Simulation summary

We ran r2SCAN+rVV10 on WGePt [I4mm] and found that its electronic DOS in a window of about ±0.2 eV centered on the Fermi energy is 0.531 states/eV per atom and its average electron speed at the Fermi level is 4.344 10⁵ m/s.
When HfWMo2N4 [P3m1] (at 7.5 GPa) is calculated with MS2, the calculated Eg is 0.0 eV.
When NaH2AlCO5 [Imma] (uniaxial strain ε = +1% along [001]) is calculated with DFT-PBEsol, the calculated smallest valence-to-conduction band gap at the same k-point is 5.156 eV.
When NbCrGe [P3m1] is calculated with DFT-PBEsol, the basal-plane resistivity scaling figure of merit (ρ0λ) is 12.50 10⁻¹⁶ Ω m² and the ρλ along the c-axis is 13.71 10⁻¹⁶ Ω m².
When ordered W0.5Mo0.5Se2 [P-6m2] is calculated with rVV10, the D_calc is 7.719 g/cm3, the mean nearest-neighbour distance is 2.572 Å, the lattice parameter a is 3.354 Å, the c is 13.15 Å and the mean bond length between the Se site and its 3 nearest neighbours is 2.572 Å.
We ran DFT-PBEsol on CuHf [Pm-3m] and found that its D_calc is 12.31 g/cm3, its mean nearest-neighbour distance is 2.768 Å, its lattice parameter a is 3.196 Å and its mean bond length between the Hf site and its 8 nearest neighbours is 2.768 Å.
When KBiSn2O6 [Amm2] (uniaxial strain ε = +1% along [010]) is calculated with DFT (LDA), the electron band mass is 0.31 m₀.
When FeSb [P63/mmc] (spins alternating (0001) planes) is calculated with DFT-PBEsol, the electronic DOS in a window of about ±0.4 eV centered on the Fermi energy is 1.281 states/eV per atom, the largest local spin magnetic moment μ_spin is 0.000 Bohr magnetons and the energy difference E − E(FM start) is 114.8 meV per Fe atom.
When PtNi3GeSi3 [Pm] is calculated with DFT-PBE, the shortest center-to-vertex distance in the Pt coordination polyhedron is 2.384 Å and the longest center-to-vertex distance in the Pt coordination polyhedron is 2.847 Å.
When ScGe2SbTe5 [P3m1] (-0.75% biaxial strain parallel to (0001)) is calculated with rev-vdW-DF2, the strain along the (0001) plane normal is 0.585 %.
When NaSnSb [P6_3mc] is calculated with DFT-r2SCAN, the bulk modulus is 26 GPa.
When YZr [P-6m2] is calculated with DFT-PBE, the electronic DOS in a window of about ±0.2 eV centered on the Fermi energy is 1.495 states/eV per atom and the average electron speed at the Fermi level is 2.547 10⁵ m/s.